DFT results

With DFT-PBEsol, we obtain for O interstitial at the asymmetric Σ27 (1 -4 1)/(-11 -4 5) grain boundary in fcc Ir (35.4° misorientation) (site no. 2 of 123 in order of increasing energy from a machine-learning potential, 1.06 solutes per nm²) (remark: not checked against measurements; the solute changed the boundary's structure) an impurity segregation energy from the most stable site in the iridium bulk (negative if the impurity is bound) of -2.73 eV.
Calculations on a single Au atom adsorbed at a close-packed step of Al(100) with transition-state theory on RPBE with r2SCAN+rVV10's prefactor (remark: the same calculation in r2SCAN+rVV10 missed its lab check on barriers) yield a step-edge diffusion hop rate per path along the lower side of the step at 25 °C of 56000 s⁻¹, a step-edge diffusion hop rate per path along the lower side of the step at 100 °C of 2e+06 s⁻¹, a step-edge diffusion hop rate per path along the lower side of the step at 250 °C of 1.1e+08 s⁻¹ and a step-edge diffusion hop rate per path along the lower side of the step at 400 °C of 1.1e+09 s⁻¹.
With DFT (r2SCAN), we obtain for a Zn atom (bonded to 3 O; to 4 O without the defect; 3.34 Å from the defect) at an O vacancy holding one H (charge +1; as H on metal; the missing O was bonded to 1 Ga and 3 Zn; nearest metals Zn at 1.7 Å, Zn at 2.3 Å, Zn at 2.5 Å, Zn at 2.6 Å and Ga at 3.3 Å) in non-crystalline Ga-Zn oxide of metal composition Ga:Zn = 1:2 (remark: such values missed their lab check; a learned potential made the glass; includes a lasting rearrangement of the glass) a ⁶⁷Zn quadrupole coupling constant (C_Q) of 56.7 MHz and an asymmetry parameter η of the electric field gradient tensor of 0.01.
Calculations on a vacancy–vacancy defect pair (V_Si–V_O) in ZrSiO₄ (#141) (charge -3, spin 1/2, about Cs symmetry, nucleus: Si with 4 O at 1.62 Å, 3.65 Å from the atom with the most spin) with PBEsol on HSE06 geometries (remark: the isotropic part lacks core polarization) yield an isotropic ²⁹Si hyperfine parameter A_iso of -23.3 MHz and an anisotropic ²⁹Si hyperfine constant b (A∥ = a + 2b) of -1.02 MHz.